DFT results

crystal; space group; system; functional; remark; equilibrium activation energy of diffusion by Mo vacancies, from its most stable site (Mo-rich) [eV]; equilibrium activation energy of diffusion by Mo vacancies, from its most stable site (C-rich) [eV]
MoC; P-6m2; dissolved Ga, rich limits set by the pure elements or spontaneous vacancies, ignoring other compounds; PBEsol on r²SCAN geometries; "the same calculation in r2SCAN missed its lab check; this route is in doubt"; 8.70; 8.25